crystal  method  h_Nb above the clean-surface top atomic plane [Å]  shift of Nb from its lattice site [Å]  shortest Nb–Ru distance [Å]  shortest Nb–Al distance [Å]  net charge on niobium (Bader partitioning) [e]  maximum host-atom displacement Δr_max [Å]
RuAl(110) slab with one Nb atom substituted at the Al site 2.1 Å below its Al/Ru-terminated surface  rev-vdW-DF2  -2.05  0.07  2.61  2.98  1.23  0.09